First-principles data

Compound	Symmetry	System	Theory	Remark	Result
porous organosilica glass (SiCOH) with Me/Si = 2/3 (simulation cell: Si27C18O45H54)	-	reaction Si-O + HCl → Si-Cl + H-O of one molecule with one Si-O bond, at one 1.62 Å bond picked as typical, with the attacked Si bonded to 3 O and 1 C, and the leaving O to 2 Si at an angle of 150° to the bond, in the product	r²SCAN+rVV10	the glass is a bond-switching model	Bader charge of the attacked Si 3.07 e; Bader charge of the leaving O -1.50 e; Bader charge of the molecule's Cl -0.77 e; Bader charge of the transferred H 0.67 e
OH-terminated amorphous SiO2 (4.1 OH nm⁻²)	-	reaction C2H3O2* + H2O → AcOH + OH* at a full inhibitor layer of acetic acid (bound by AcOH + OH* → C2H3O2* + H2O; 3.4 per nm²), 1.45 nm² cell, gas at 10 Pa	transition-state theory on optB88-vdW//r²SCAN+rVV10	r2SCAN+rVV10 missed its lab check on layers' densities and losses; one patch of a glass that a learned potential made; the loss may only thin the layer; the saddle covers only part of the step; the slab has a lower form	log10 of the net rate per site in s⁻¹, ignoring competing reactions (150 °C) 0.3; log10 of the net rate per site in s⁻¹, ignoring competing reactions (250 °C) 0.3; log10 of the net rate per site in s⁻¹, ignoring competing reactions (350 °C) 0.2; log10 of the net rate per site in s⁻¹, ignoring competing reactions (450 °C) 0.2
bare RuAl(110)	-	C atom (bonded to H, 2 C and Ru; one of 4 alike) of intact adsorbed tricarbonyl(1,3-cyclohexadiene)ruthenium, coverage 1.00 per nm²	PBEsol ΔSCF on r²SCAN+rVV10 geometries	its lab check passed, but had no case like this	core-level C 1s binding energy (from the Fermi level, calibrated to one measured line) 283.98 eV
the reaction CH3CHNCH3* → CH3CNCH3* + H* on Sc/Si-terminated ScSi(010) (axes c < a < b)	-	-	RPBE//rev-vdW-DF2	not checked against measurements; the program warned about an electronic state	reaction energy (each species adsorbed separately) -0.01 eV
interstitial H in amorphous In-Ga-Zn oxide (In:Ga:Zn = 3:2:1)	-	174-atom sample no. 6	DFT-r2SCAN	a learned potential made the glass; the activation energy is too high, to judge by measurements	long-range migration barrier from the deepest site (charge +1) 1.20 eV
GaN with Si3N4 films on its polar faces	-	N atom (bonded to 2 Si at 1.61 to 1.64 Å with an angle of 142°; 2.7 Å from the defect's centre; 3.5 Å into the amorphous Si3N4 from the interface at the Ga face (0001) of GaN) at an N vacancy (charge 0; spin moment 1 μB; 5.1 Å into the amorphous Si3N4 from the interface at the Ga face (0001) of GaN) in a stack	PBEsol ΔSCF on HSE06 geometries	atoms' shifts narrowly missed their lab check; one small model of the interface; the mean of any spin-split line; includes a wider rearrangement of the stack; atoms move off their sites	core-level N 1s binding-energy shift (relative to the same atom without the defect) -1.93 eV
reaction 1/2 [NiCl2]2(g) + 1/2 Si3H8(g) → NiSi(s) + 1/2 SiCl4(g) + 2 H2(g)	-	-	ωB97M(2) with measured sublimation enthalpies and rev-vdW-DF2's formation energy of the solid	the same calculation in ωB97M-V missed its lab check	reaction enthalpy at 298 K -3.31 eV
gas-phase reaction GaF3(thf) → GaF3 + THF	-	thf: tetrahydrofuran	a collision-limit estimate on ωB97M(2)//PBE0-D3(BJ)	not checked against measurements	log10 of an upper bound on the high-pressure rate constant in s⁻¹ (200 °C) 2.5; log10 of an upper bound on the high-pressure rate constant in s⁻¹ (300 °C) 5.1; log10 of an upper bound on the high-pressure rate constant in s⁻¹ (400 °C) 6.9
polar Pca2₁ orthorhombic Hf0.5Zr0.5O2	-	(101) film at +1% biaxial strain, one quasi-random Hf16Zr16O64 cell, single domain, axis 1 the long one and 3 along the polarization as counted from fluorite	DFT-r2SCAN	not checked against measurements	elastic constant C11 343 GPa; elastic constant C22 402 GPa; elastic constant C33 391 GPa; elastic constant C23 125 GPa; elastic constant C13 96 GPa; elastic constant C12 123 GPa
vacuum-separated ZrO2 (001) slab containing 8 cation planes and constructed from the antipolar orthorhombic structure (space group Pbca)	-	indexed on a 10.1 × 5.3 × 5.1 Å cell, bare	one-shot HSE06 on r²SCAN+rVV10 orbitals and geometries	not checked against measurements; the k-mesh can miss a band edge	electron affinity (from the bulk band edge, mean of both faces) 2.39 eV
InGaZnO4 (amorphous, low density, 5.24 g/cm³)	-	O atom (bonded to 1 In, 1 Ga and 1 Zn at 1.83 to 2.13 Å), defect-free, quenched sample 6	r²SCAN with semicore states	such values missed their lab check; a learned potential made the glass	quadrupole coupling C_Q of ¹⁷O 5.16 MHz
pristine Ru(0001)	-	(1-ethyl-1,4-cyclohexadiene)(ethylbenzene)ruthenium adsorbed on a full inhibitor layer of aniline (bound by aniline → C6H6N* + ½ H2; 1.9 per nm²), less one molecule per cell,, 1.57 nm² cell	transition-state theory on optB88-vdW//r²SCAN+rVV10	not checked against measurements; with estimated vibrations	Arrhenius activation energy of molecular desorption (250 °C) 2.66 eV; log10 of the rate constant of molecular desorption in s⁻¹ (150 °C) -14.5; log10 of the rate constant of molecular desorption in s⁻¹ (250 °C) -8.5; log10 of the rate constant of molecular desorption in s⁻¹ (350 °C) -4.4
B-Ta2O5	-	interstitial Fe (Fe_i)	DFT-r2SCAN	-	distance from the Fe atom to its nearest neighbour, O (charge +5) 1.79 Å; distance from the Fe atom to its nearest neighbour, O (charge +3) 1.90 Å; distance from the Fe atom to its nearest neighbour, O (charge +2) 1.93 Å; distance from the Fe atom to its nearest neighbour, O (charge +1) 1.96 Å; distance from the Fe atom to its nearest neighbour, O (charge 0) 1.97 Å
H/Si(110) (1 H on each first-layer Si)	-	B2H6 adsorbed, 1.25 nm² cell	r²SCAN+rVV10	-	shortest distance from the molecule's B to the surface's H 2.90 Å
anatase (TiO2)	-	Al on the Ti site (AlTi), charge +1, spin 1, about Cs symmetry, nucleus: Ti with 6 O at 1.85 to 2.10 Å, 2.1 Å from the atom with the most spin	r²SCAN on HSE06 geometries	a lower, rearranged state exists	quadrupole coupling eQVzz/h of ⁴⁷Ti 23.3 MHz; net spin on the atom (in its Voronoi cell) -0.025 electrons
dissociation of CO2* into CO* and O* on the Si-terminated (112) surface of tetragonal MoSi2 precovered with 7.3 O atoms/nm²	-	1.24 nm² cell	optB88-vdW//rev-vdW-DF2	the same calculation in rev-vdW-DF2 missed its lab check on clean surfaces' barriers; the surface itself rearranges; the layer rearranges into a lower form than its reference; the layer has a lower arrangement that the search missed; counts from the reactant's rearranged layer; the top may be too high, as its layer is in a higher form than the reactant's; may include a further rebuilding of the surface; only an estimate, as no saddle converged	activation barrier from the adsorbed reactant 0.97 eV; reverse activation barrier from the separately adsorbed products 1.57 eV
reaction CoCp(CO)* → Co(CO)* + (Cp)* on Si-terminated CoSi2(111)	-	-	r²SCAN+rVV10//rev-vdW-DF2	the same calculation in rev-vdW-DF2 missed its lab check	activation barrier from the adsorbed reactant 0.50 eV
BaPtSi	P213	r2SCAN structure	HSE06 + Boltzmann transport with a constant mean free path	not checked against measurements	transverse orbital magnetoresistance Δρ/ρ (averaged over three axes, with field times mean free path at 100 T nm) 0.95 %; transverse orbital magnetoresistance Δρ/ρ (averaged over three axes, with field times mean free path at 1000 T nm) 47 %; longitudinal orbital magnetoresistance Δρ/ρ (averaged over three axes, with field times mean free path at 100 T nm) 0.51 %; longitudinal orbital magnetoresistance Δρ/ρ (averaged over three axes, with field times mean free path at 1000 T nm) 16 %
gas-phase reaction Mg(NiPr2)2 → MgH(NiPr2) + iPrN=CMe2	-	-	CCSD(T)//PBE0-D3(BJ)	not checked against measurements; the saddle lies below the separated products	activation enthalpy at 298 K (one step) 120.9 kJ/mol
amorphous indium gallium zinc oxide with an atomic ratio of In:Ga:Zn = 2:1:2	-	In atom (bonded to 5 O at 2.09 to 2.18 Å) (the lower in coupling of 2 such), defect-free, quenched sample 3	DFT-r2SCAN	such values missed their lab check, which had only other elements; a learned potential made the glass	quadrupole coupling C_Q of ¹¹⁵In 171 MHz; field-gradient asymmetry η 0.78
β-Si3N4	P63/m	O–vacancy complex (ON–VN), charge -1, spin 1/2, on the N site with 3 Si at a mean 1.73 Å and the N site with 3 Si at a mean 1.74 Å, about Cs symmetry, nucleus: Si with 3 N at 1.73 to 1.78 Å and 1 Si at 2.33 Å, 2.33 Å from the atom with the most spin, mean of 2 alike	r²SCAN on HSE06 geometries	the isotropic part lacks core polarization	isotropic ²⁹Si hyperfine coupling a 38.6 MHz; axial ²⁹Si hyperfine coupling b (A∥ = a + 2b) -3.24 MHz
non-crystalline In-Ga oxide of metal composition In:Ga = 1:1	-	O atom (bonded to 4 In; 3.56 Å from the defect) at an O vacancy (charge +2; the missing O was bonded to 2 In and 1 Ga; nearest metals In at 2.1 Å, In at 2.4 Å, Ga at 2.6 Å, Ga at 3.6 Å and In at 3.7 Å)	DFT-r2SCAN	such values missed their lab check; a learned potential made the glass; includes a lasting rearrangement of the glass	quadrupole coupling C_Q of ¹⁷O -2.95 MHz; field-gradient asymmetry η 0.63
TiN(111) with θ(O) = 1 at the next N sites and θ(H) = 1/3 on top of the O	-	tetrakis(dimethylamido)hafnium adsorbed on a full inhibitor layer of trimethoxy(propyl)silane (bound by Si(nPr)(OMe)3 + H* → SiC5H13O2* + CH4O; 1.8 per nm²), 1.62 nm² cell	transition-state theory on optB88-vdW//r²SCAN+rVV10	not checked against measurements; with estimated vibrations	Arrhenius activation energy of molecular desorption (250 °C) 1.11 eV; log10 of the rate constant of molecular desorption in s⁻¹ (150 °C) 5.9; log10 of the rate constant of molecular desorption in s⁻¹ (250 °C) 8.4; log10 of the rate constant of molecular desorption in s⁻¹ (350 °C) 10.1
Ru_5 cluster on the clean TaC(100) surface	-	lowest form found, unreacted with the surface	RPBE	the same calculation in r2SCAN+rVV10 missed its lab check	binding energy per atom against isolated adatoms (positive if bound) 0.70 eV; energy to detach one atom as an isolated adatom 1.11 eV; energy per atom relative to the bulk metal 1.05 eV; binding energy per atom against free atoms (positive if bound) 4.92 eV; energy to split into adsorbed clusters of 3 and 2 atoms 1.00 eV
non-crystalline In-Ga oxide of metal composition In:Ga = 3:1	-	In atom (bonded to 4 O; to 6 O without the defect; 2.39 Å from the defect) at an O vacancy (charge +2; the missing O was bonded to 3 In and 1 Ga; nearest metals In at 2.4 Å, In at 2.4 Å, In at 2.7 Å, Ga at 3.0 Å and Ga at 3.5 Å)	DFT-r2SCAN	not checked against measurements; a learned potential made the glass; includes a lasting rearrangement of the glass; without the cell's charged background, about 0.2 eV higher per unit of positive charge; with the core hole its sign may differ	initial-state In 1s binding-energy shift (relative to its element's mean in the defect-free film) 0.45 eV; initial-state In 1s binding-energy shift (relative to the same atom without the defect) -0.16 eV
GaN(0001), with OH on three in four of the top Ga atoms and H2O on the rest	-	reaction O-H* + Hf(NMe2)4 → O-Hf(NMe2)3* + HNMe2 (first ligand exchange), 1.05 nm² cell	rev-vdW-DF2//r²SCAN+rVV10	not checked against measurements; includes a rearrangement after desorption; other bonds change too; the polar slab has an unscreened field	desorption energy of the gaseous product -0.63 eV
rearranged model of amorphous Al2O3 with OH termination in which chlorine replaces 3.6 OH groups per square nanometer	-	1.11 nm² cell	r²SCAN+rVV10	a rebuilt layer, which a real surface needn't reach; one patch of a glass that a learned potential made	mean Bader charge before the modification (surface Al bonded to 1 Cl of the added atoms) 2.58 e; mean Bader charge after the modification (surface Al bonded to 1 Cl of the added atoms) 2.56 e; mean length of the intact back bonds to O before the modification (surface Al bonded to 1 Cl of the added atoms) 1.822 Å; mean length of the intact back bonds to O after the modification (surface Al bonded to 1 Cl of the added atoms) 1.850 Å
Y,Nb-codoped polar orthorhombic ZrO2 (Pca2₁) with 6.25% Y and 6.25% Nb on the cation sites	-	stress-free, one quasi-random Zr28Y2Nb2O64 cell, uniform polarization reversal through the tetragonal structure	r²SCAN+rVV10	-	volume per cation site (at the transition state) 34.18 Å³; computed band gap (at the transition state) 3.76 eV
rocksalt YTe	Fm-3m	r2SCAN structure	LAK + Boltzmann transport with a constant mean free path	the same calculation in r2SCAN missed its lab check; without dispersion, so weakly bound layers or chains may lie too far apart; the lattice has imaginary phonons at 295 K in one or more functionals	ordinary weak-field Hall coefficient at 295 K (negative if electron-like) -2.90 ×10⁻¹⁰ m³/C
O2 molecule at an interstitial site in amorphous InGaZnO with an In:Ga:Zn ratio of 1:4:1	-	charge -1, as a superoxide ion, with O bonded to Ga at 2.10 Å, In at 2.35 Å, and O bonded to Ga at 2.26 Å, Zn at 2.39 Å	DFT-r2SCAN	a learned potential made the glass	O-O bond length 1.319 Å; highest harmonic wavenumber of the defect's atoms, with the host held 1174 cm-1; mean Bader charge of that O -0.42 e
non-crystalline In-Zn oxide of metal composition In:Zn = 1:5	-	Zn atom (bonded to 4 O; 2.43 Å from the defect) at interstitial H (charge -1; as a hydroxyl; nearest metals Zn at 2.4 Å, Zn at 2.4 Å, Zn at 2.6 Å, Zn at 2.8 Å and Zn at 2.9 Å)	HSE06 on r²SCAN geometries	such values missed their lab check; a learned potential made the glass; it may ionize in a larger cell; metals trap two of the electrons, and in HSE06 such forms are almost never as stable as charge +1; includes a lasting rearrangement of the glass	quadrupole coupling C_Q of ⁶⁷Zn 14.0 MHz
H atom at an interstitial site inside a suspended 1T-ZrS2 monolayer	-	-	r²SCAN+rVV10 + SOC	the same atoms are lower as another defect; such values missed their lab check	transition level above valence band (+1/-1) 0.97 eV; transition level below conduction band (+1/-1) 0.52 eV; transition level relative to the vacuum level (+1/-1) -5.78 eV